Computed values

PBEsol run on ScAgSSe (R-3m) finished: G_Hill = 13.44 GPa, aggregate Young's modulus Y (VRH) = 38.11 GPa, elastic stiffness constant C11 = 89.98 GPa, elastic stiffness constant C12 = 80.89 GPa, elastic stiffness constant C13 = 61.17 GPa
SevenNet-l3i5 (machine-learned potential) run on Gd3InO (P-4m2) finished: G_Hill = 34.49 GPa, aggregate Young's modulus Y (VRH) = 89.19 GPa, maximum phonon frequency at Γ (simulation cell) = 256.2 cm-1, Voigt-Reuss-Hill Poisson ratio ν_VRH = 0.293, polycrystalline longitudinal elastic wave velocity v_l = 3.665 km s⁻¹, aggregate shear-wave velocity V_S = 1.983 km s⁻¹
PET-MAD-S 1.6 (machine-learned potential) run on cubic AgCu4Sn (F-43m, cubic) finished: G_Hill = 40.76 GPa, aggregate Young's modulus Y (VRH) = 109.2 GPa, elastic stiffness constant C11 = 157.7 GPa, elastic stiffness constant C12 = 90.99 GPa, elastic stiffness constant C44 = 46.62 GPa, Voigt-Reuss-Hill Poisson ratio ν_VRH = 0.339
SevenNet-l3i5 (machine-learned potential) run on CuRh2Pt (I-4m2) finished: G_Hill = 59.59 GPa, aggregate Young's modulus Y (VRH) = 163.0 GPa, elastic stiffness constant C11 = 246.9 GPa, elastic stiffness constant C12 = 187.7 GPa, elastic stiffness constant C13 = 183.2 GPa, elastic stiffness constant C33 = 250.1 GPa
PET-OMat-S (machine-learned potential) run on AlNb4 (C2/m) finished: G_Hill = 40.11 GPa, aggregate Young's modulus Y (VRH) = 110.7 GPa, Voigt-Reuss-Hill Poisson ratio ν_VRH = 0.380, polycrystalline longitudinal elastic wave velocity v_l = 5.280 km s⁻¹, aggregate shear-wave velocity V_S = 2.327 km s⁻¹, Debye temperature from elastic constants = 299.1 K
PBEsol run on tetragonal BaSrW2O8 (I-4m2, tetragonal) finished: G_Hill = 19.31 GPa, aggregate Young's modulus Y (VRH) = 52.49 GPa, elastic stiffness constant C11 = 114.2 GPa, elastic stiffness constant C12 = 23.47 GPa, elastic stiffness constant C13 = 37.33 GPa, elastic stiffness constant C33 = 140.4 GPa
SevenNet-0 (machine-learned potential) run on monoclinic Sr5Te2S2Se (C2/m, monoclinic) finished: G_Hill = 19.88 GPa, aggregate Young's modulus Y (VRH) = 50.75 GPa, maximum phonon frequency at Γ (simulation cell) = 190.7 cm-1, energy of mixing ΔE_mix (reference states: Sr5S4Se and Sr5Te4Se, both in space group C2/m) = 26.46 meV per atom, Voigt-Reuss-Hill Poisson ratio ν_VRH = 0.276, polycrystalline longitudinal elastic wave velocity v_l = 3.885 km s⁻¹
EAM (force field) run on TiPdPtAu (I-4m2) finished: G_Hill = 33.48 GPa, aggregate Young's modulus Y (VRH) = 94.32 GPa, elastic stiffness constant C11 = 192.7 GPa, elastic stiffness constant C12 = 148.1 GPa, elastic stiffness constant C13 = 169.5 GPa, elastic stiffness constant C33 = 210.1 GPa
PET-MAD-S 1.6 (machine-learned potential) run on LiIrS2 (P-3m1) finished: G_Hill = 45.60 GPa, aggregate Young's modulus Y (VRH) = 114.7 GPa, elastic stiffness constant C11 = 179.4 GPa, elastic stiffness constant C12 = 55.05 GPa, elastic stiffness constant C13 = 43.22 GPa, elastic stiffness constant C33 = 100.5 GPa
rVV10 run on monoclinic CoBa2I6 (C2/m, monoclinic) finished: G_Hill = 9.96 GPa, aggregate Young's modulus Y (VRH) = 26.02 GPa, largest on-site spin moment = 2.392 μB, Voigt-Reuss-Hill Poisson ratio ν_VRH = 0.306
N12 run on AgCuIn2Te4 (I-42m) finished: G_Hill = 17.49 GPa, aggregate Young's modulus Y (VRH) = 46.19 GPa, elastic stiffness constant C11 = 57.71 GPa, elastic stiffness constant C12 = 36.12 GPa, elastic stiffness constant C13 = 35.57 GPa, elastic stiffness constant C33 = 56.83 GPa
PET-OMat-S (machine-learned potential) run on Mg4PdGa (I422) finished: G_Hill = 22.84 GPa, aggregate Young's modulus Y (VRH) = 60.32 GPa, elastic stiffness constant C11 = 75.13 GPa, elastic stiffness constant C12 = 60.53 GPa, elastic stiffness constant C13 = 33.09 GPa, elastic stiffness constant C33 = 101.1 GPa
SevenNet-l3i5 (machine-learned potential) run on orthorhombic CaGa2S2Se2 (Cccm, orthorhombic) finished: G_Hill = 19.04 GPa, aggregate Young's modulus Y (VRH) = 48.07 GPa, Voigt-Reuss-Hill Poisson ratio ν_VRH = 0.263, polycrystalline longitudinal elastic wave velocity v_l = 3.894 km s⁻¹, aggregate shear-wave velocity V_S = 2.209 km s⁻¹, Debye temperature from elastic constants = 252.1 K
SevenNet-l3i5 (machine-learned potential) run on cubic Zr6InZn (Pm-3, cubic) finished: G_Hill = 23.80 GPa, aggregate Young's modulus Y (VRH) = 65.09 GPa, elastic stiffness constant C11 = 132.2 GPa, elastic stiffness constant C12 = 56.51 GPa, elastic stiffness constant C44 = 17.30 GPa, Voigt-Reuss-Hill Poisson ratio ν_VRH = 0.367
PET-MAD-S 1.6+D3(BJ) (machine-learned potential) run on tetragonal MgCdZn2Se4 (I-42m, tetragonal) finished: G_Hill = 21.74 GPa, aggregate Young's modulus Y (VRH) = 57.75 GPa, elastic stiffness constant C11 = 72.70 GPa, elastic stiffness constant C12 = 46.37 GPa, elastic stiffness constant C13 = 47.75 GPa, elastic stiffness constant C33 = 76.02 GPa
MACE-MPA-0 (machine-learned potential) run on ZrPtCuSn (F-43m) finished: G_Hill = 23.28 GPa, aggregate Young's modulus Y (VRH) = 66.32 GPa, elastic stiffness constant C11 = 158.6 GPa, elastic stiffness constant C12 = 139.7 GPa, elastic stiffness constant C44 = 41.95 GPa, Voigt-Reuss-Hill Poisson ratio ν_VRH = 0.424
PET-MAD-S 1.6 (machine-learned potential) run on tetragonal Ba2CaScSb2 (P-4m2, tetragonal) finished: G_Hill = 19.67 GPa, aggregate Young's modulus Y (VRH) = 49.88 GPa, elastic stiffness constant C11 = 59.11 GPa, elastic stiffness constant C12 = 25.66 GPa, elastic stiffness constant C13 = 23.94 GPa, elastic stiffness constant C33 = 57.53 GPa
PET-OMAD-S (machine-learned potential) run on V2Ga (I4/mmm) finished: G_Hill = 63.70 GPa, aggregate Young's modulus Y (VRH) = 168.4 GPa, elastic stiffness constant C11 = 214.9 GPa, elastic stiffness constant C12 = 171.2 GPa, elastic stiffness constant C13 = 100.3 GPa, elastic stiffness constant C33 = 247.9 GPa
PBEsol run on LiNaGeF6 (P312) finished: G_Hill = 18.77 GPa, aggregate Young's modulus Y (VRH) = 47.53 GPa, elastic stiffness constant C11 = 72.86 GPa, elastic stiffness constant C12 = 27.62 GPa, elastic stiffness constant C13 = 18.36 GPa
Stillinger-Weber (force field) run on trigonal Zn3Se2Te (P3m1, trigonal) finished: G_Hill = 32.37 GPa, aggregate Young's modulus Y (VRH) = 85.22 GPa, elastic stiffness constant C11 = 141.8 GPa, elastic stiffness constant C12 = 64.42 GPa, elastic stiffness constant C13 = 46.69 GPa, elastic stiffness constant C33 = 107.7 GPa
PET-OMAD-S (machine-learned potential) run on BaInAlGe2 (P3m1) finished: G_Hill = 21.44 GPa, aggregate Young's modulus Y (VRH) = 55.84 GPa, elastic stiffness constant C11 = 85.22 GPa, elastic stiffness constant C12 = 27.49 GPa, elastic stiffness constant C13 = 31.46 GPa, elastic stiffness constant C33 = 72.64 GPa
PET-OMAD-S (machine-learned potential) run on hexagonal NbW3CN3 (P-6m2, hexagonal) finished: G_Hill = 181.9 GPa, aggregate Young's modulus Y (VRH) = 466.0 GPa, elastic stiffness constant C11 = 567.0 GPa, elastic stiffness constant C12 = 209.4 GPa, elastic stiffness constant C13 = 242.8 GPa, elastic stiffness constant C33 = 688.8 GPa
MACE-MPA-0 (machine-learned potential) run on orthorhombic RuCuAl2 (Cmmm, orthorhombic) finished: G_Hill = 86.39 GPa, aggregate Young's modulus Y (VRH) = 221.6 GPa, Voigt-Reuss-Hill Poisson ratio ν_VRH = 0.282, polycrystalline longitudinal elastic wave velocity v_l = 6.471 km s⁻¹, aggregate shear-wave velocity V_S = 3.563 km s⁻¹, Debye temperature from elastic constants = 498.6 K
MACE-MPA-0 (machine-learned potential) run on monoclinic InGaB2P3Sb (Cm, monoclinic) (remark: doubtful: it relaxed to a cell whose proportions differ from the given one's by over 8%) finished: G_Hill = 26.04 GPa, aggregate Young's modulus Y (VRH) = 69.85 GPa, Voigt-Reuss-Hill Poisson ratio ν_VRH = 0.341, Vickers hardness (empirical model) = 3.932 GPa, polycrystalline longitudinal elastic wave velocity v_l = 4.764 km s⁻¹, aggregate shear-wave velocity V_S = 2.340 km s⁻¹
SevenNet-0 (machine-learned potential) run on tetragonal Ti5SiMo2Ru4 (I4/mmm, tetragonal) finished: G_Hill = 48.60 GPa, aggregate Young's modulus Y (VRH) = 134.9 GPa, maximum phonon frequency at Γ (simulation cell) = 270.8 cm-1, energy of mixing ΔE_mix (reference states: Ti3MoRu2 and Si3MoRu2, both in space group P4/mmm) = -13.13 meV per atom, Voigt-Reuss-Hill Poisson ratio ν_VRH = 0.388, polycrystalline longitudinal elastic wave velocity v_l = 5.725 km s⁻¹
MACE-MPA-0 (machine-learned potential) run on tetragonal Zn8PdPt (P4/m, tetragonal) finished: G_Hill = 35.21 GPa, aggregate Young's modulus Y (VRH) = 94.53 GPa, elastic stiffness constant C11 = 137.3 GPa, elastic stiffness constant C12 = 76.54 GPa, elastic stiffness constant C13 = 85.46 GPa, elastic stiffness constant C33 = 129.9 GPa
PET-OMat-S (machine-learned potential) run on monoclinic Ag2ZnSiS2Te2 (C2, monoclinic) finished: G_Hill = 16.16 GPa, aggregate Young's modulus Y (VRH) = 43.21 GPa, Voigt-Reuss-Hill Poisson ratio ν_VRH = 0.337, polycrystalline longitudinal elastic wave velocity v_l = 3.590 km s⁻¹, aggregate shear-wave velocity V_S = 1.779 km s⁻¹, Debye temperature from elastic constants = 201.8 K
PET-MAD-S 1.6 (machine-learned potential) run on trigonal CdZn3Se3Te (P3m1, trigonal) finished: G_Hill = 22.85 GPa, aggregate Young's modulus Y (VRH) = 59.89 GPa, elastic stiffness constant C11 = 83.13 GPa, elastic stiffness constant C12 = 37.75 GPa, elastic stiffness constant C13 = 32.59 GPa, elastic stiffness constant C33 = 103.6 GPa
PET-OMat-S (machine-learned potential) run on cubic Ti3SiC (Pm-3m, cubic) finished: G_Hill = 52.45 GPa, aggregate Young's modulus Y (VRH) = 141.3 GPa, elastic stiffness constant C11 = 243.7 GPa, elastic stiffness constant C12 = 109.5 GPa, elastic stiffness constant C44 = 44.44 GPa, Voigt-Reuss-Hill Poisson ratio ν_VRH = 0.347
PET-OMat-S (machine-learned potential) run on trigonal Ga3AlAs2Sb2 (P3m1, trigonal) finished: G_Hill = 31.69 GPa, aggregate Young's modulus Y (VRH) = 78.99 GPa, elastic stiffness constant C11 = 97.34 GPa, elastic stiffness constant C12 = 34.58 GPa, elastic stiffness constant C13 = 22.87 GPa, elastic stiffness constant C33 = 112.1 GPa
PET-MAD-S 1.6 (machine-learned potential) run on Ta2MoN3 (R32) finished: G_Hill = 166.3 GPa, aggregate Young's modulus Y (VRH) = 411.2 GPa, maximum phonon frequency at Γ (simulation cell) = 527.2 cm-1, energy of mixing ΔE_mix (reference states: MoN and TaN, both in space group P-6m2) = -7.551 meV per atom, Voigt-Reuss-Hill Poisson ratio ν_VRH = 0.236, polycrystalline longitudinal elastic wave velocity v_l = 6.050 km s⁻¹
SevenNet-l3i5 (machine-learned potential) run on Hf4N2AsSb (P-6m2) (remark: doubtful: it relaxed to a cell whose proportions differ from the given one's by over 8%) finished: G_Hill = 51.72 GPa, aggregate Young's modulus Y (VRH) = 140.7 GPa, elastic stiffness constant C11 = 228.2 GPa, elastic stiffness constant C12 = 120.7 GPa, elastic stiffness constant C13 = 139.6 GPa, elastic stiffness constant C33 = 259.0 GPa